Ag₂La₂O₂STe [P4mm]
functional: r²SCAN
number of electrons in occupied 2p states per O atom: 4.7
O 2p-band center vs. VBM (occupied states): -3.37 eV
number of electrons in occupied 5s states per Te atom: 1.8
Te 5s-band center vs. VBM (occupied states): -10.93 eV
number of electrons in occupied 5p states per Te atom: 4.7
Te 5p-band center vs. VBM (occupied states): -2.23 eV